First-principles data

Pd₃In [Pm3̄m, no. 221], Sb_Pd center, site fraction 1/24; LDA; DOS near EF (about ±0.4 eV): 0.464 states/eV per atom
CaCdGe [P4/nmm, no. 129]; LDA; DOS near EF (about ±0.4 eV): 0.282 states/eV per atom
Ba₇Bi₃O₂ [I4/mmm, no. 139], Sn_Bi center (9-fold site), site fraction 1/6; PBEsol; ΔE_sub: 0.5 eV
Ta₃W₃Mo [R3m, no. 160], Re_Mo center, site fraction 1/4; r²SCAN; DOS near EF (about ±0.4 eV): 0.560 states/eV per atom
Zr2Ni2In [Cmmm]; HSE06; calculated bandgap: 0.0 eV
AuGaS2 [Cc], Al substituting for Ga, 1 in 8; r²SCAN+D3(BJ)-ATM; calculated largest spacing between adjacent energy levels near the Fermi level: 1.882 eV; calculated HOMO-LUMO energy gap ΔEHL: 1.882 eV
Sc₄Zr₅ [I4/mmm, no. 139]; PBEsol; DOS near EF (about ±0.4 eV): 1.371 states/eV per atom
Cd3HgSe4 [Pmc21], (110) surface, 11.3 Å film; HSE12s; ionization energy: 6.3 eV
Na2HgSe2 [I4/mmm], (100) surface, 10.6 Å film; HSE06; ionization energy: 4.5 eV
CaMgAu2 [R-3m], (11-20) surface, 9.3 Å film; PBEsol+D3(BJ); electron work function: 3.7 eV
CaPd₆Cu₆ [C2/m, no. 12], Cu_Pd[0] center (site 3 of 3), periodic cell with 26 atoms; BEEF-vdW; DOS near EF (about ±0.4 eV): 0.336 states/eV per atom
PbCdBr₂I₂ [C2/m, no. 12]; rVV10; V/N: 36 Å^3/atom
Zr₆CoRu₃Sn₆ [P6̄, no. 174]; r²SCAN; density: 8.476 g/cm^3; mean nearest-neighbor separation: 2.802 angstrom; cell length a: 7.435 angstrom; lattice constant c: 6.637 angstrom; average distance from Co to its 9 nearest neighbors: 2.791 angstrom; average distance from Ru to its 9 nearest neighbors: 2.821 angstrom
Sr3CaAl8 [Cm], Eu substituting for Sr (next to 12 Al, 1 Ca and 3 Sr), 1 in 9; MVS; DOS near EF (about ±0.4 eV): 0.556 states/eV per atom; spin polarisation near the Fermi level: 23.96 %; net spin magnetic moment per cell: 7.095 Bohr magnetons; largest local spin magnetic moment μ_spin: 6.555 Bohr magnetons
chalcopyrite CdGeP₂ [I4̄2d, no. 122]; HSE06; calculated largest spacing between adjacent energy levels near the Fermi level: 1.673 eV; calculated HOMO-LUMO energy gap ΔEHL: 1.673 eV; vs measured: band gap 1.8 eV (0 K)
Cs₂Zn₂STe₂ [C2/m, no. 12]; r²SCAN; hole effective mass (harmonic mean over directions): 0.591 m0
NiO₂ [P6₃mc, no. 186], isolated sheet, 2L; r²SCAN+rVV10; cleaving energy: 0.4 J/m2
hexagonal delafossite ScCuO₂, Ir_Cu center, site fraction 1/8; DD-r²SCANH; calculated HOMO-LUMO energy gap ΔEHL: 2.129 eV; net spin magnetic moment per cell: 2 Bohr magnetons
(010) ordered Ta₀.₅Nb₀.₅NiAl₂ surface [Cm, no. 8], 3.8-Å-thick slab; r²SCAN; electron work function: 4.2 eV
SrPO₃F [P2₁/c, no. 14], S_F center, site fraction 1/4; GW (G0W0 from r²SCAN); calculated largest spacing between adjacent energy levels near the Fermi level: 4.438 eV; calculated HOMO-LUMO energy gap ΔEHL: 3.100 eV
thortveitite-type Lu₂Si₂O₇, Ir_Lu center, site fraction 1/6; mBEEF (remark: doubtful: it includes the strain energy of another functional's geometry); ΔE_sub: 10.3 eV
NaVF4 [P21/c], Cl substituting for F (site 3 of 4), 1 in 32; PBEsol; ΔE_sub: 2.5 eV
CdSiP₂ chalcopyrite, N_P center, site fraction 1/16; r²SCAN; cell length a: 5.658 angstrom; lattice constant c: 10.27 angstrom; ⟨d⟩ from the doped site to its 4 NNs: 2.129 angstrom; per-atom volume change ΔV/V0: -3.338 %
Ti₂NbAl₃ [P3̄m1, no. 164], W_Nb center, site fraction 1/6; r²SCAN; DOS near EF (about ±0.4 eV): 0.591 states/eV per atom
SnGe4SiN8 [I-4], Al substituting for Ge, 1 in 8; rVV10; calculated largest spacing between adjacent energy levels near the Fermi level: 1.703 eV; calculated HOMO-LUMO energy gap ΔEHL: 0.000 eV
Hf₃VC₂As₂ [P3m1, no. 156], v_Hf[0] center (site 1 of 3), supercell size: 32 atoms, reference: pure elements; SCAN+rVV10 (remark: doubtful: it includes the strain energy of another functional's geometry); defect formation energy: 5.3 eV
Ti3AuAl2 [P4/mmm]; HSE06; DOS near EF (about ±0.2 eV): 0.683 states/eV per atom
Sr2InGa3O8 [R-3m]; r²SCANh; SrIn₂O₄–SrGa₂O₄ mixing energy (Fd3̄m endmembers as reference): 5.030 meV/atom
(100) FeRh₂Sn surface [I4/mmm, no. 139], 4.1-Å-thick slab; SevenNet-0 (machine-learned potential); surface energy per unit area: 1.4 J/m2
(110) HfIrCuAl surface [F4̄3m, no. 216], 6.6-Å-thick slab; r²SCAN+SOC (remark: doubtful); DOS near EF (about ±0.2 eV): 0.519 states/eV per atom
(100) Rb₂AgBiCl₆ surface [I4/m, no. 87], 3.7-Å-thick slab; SG4; calculated minimum direct energy gap: 0.250 eV
La₄InGa₂ [R3̄m, no. 166], Mg_In center, site fraction 1/4; HSE06; ΔE_sub: 0.6 eV